Calculated properties

Crystal; Case; Theory; Remark; Result
m-zirconia; Ge replacing Zr neighboring C replacing O, charge +1, spin 1/2, on the O site with 4 Zr at a mean 2.21 Å, about C1 symmetry, nucleus: Zr with 7 O at 2.02 to 2.33 Å, 3.24 Å from the atom with the most spin; DD-PBE0 on HSE06 geometries; "this charge is never the stable one; the isotropic part lacks core polarization"; b(⁹¹Zr) (axial hf coupling, A∥ = a + 2b) -1.47 MHz
the reaction RuH2(PF3)4* → RuH2(PF3)3* + PF3* on Al-terminated RuAl(100) precovered with 4.3 C2H5 per nm²; 1.61 nm² cell; optB88-vdW//rev-vdW-DF2; "the same calculation in rev-vdW-DF2 missed its lab check on clean surfaces' barriers; the barrier may be too high, as the path starts above the reactants' lowest state"; energy of the activated complex relative to the reactant in the gas phase 0.60 eV
O dangling bond (backed by one Si) near the interface of SiO2 on the polar faces of 4H-SiC; 3.3 Å into the amorphous SiO2 from interface 1, the Si face, (0001), of 4H-SiC against SiO2, total charge +1, reaction: among the atoms of O-H + H on an anion, a step that breaks Si-C, O-H and O-H and forms C-H and O-H; r2SCAN meta-GGA; "one path at one site in one model; a more direct path may be much lower; an end point may not be fully relaxed; more than one step, with one saddle converged; the path dips below its end; the same calculation in HSE06 missed its lab check"; back-reaction barrier, E_b,rev 2.37 eV
Pca2₁ ZrO₂ with 6.25% Sr on cation sites, compensated by vacancies on 3.12% of O sites; (001) film at +2% biaxial strain, one quasi-random Zr30Sr2O62 cell, uniform polarization reversal through the tetragonal structure; r2SCAN+rVV10; "not checked against measurements; the tetragonal structure is distorted; the reversed state isn't stable"; barrier toward the tetragonal phase 16.4 meV per formula unit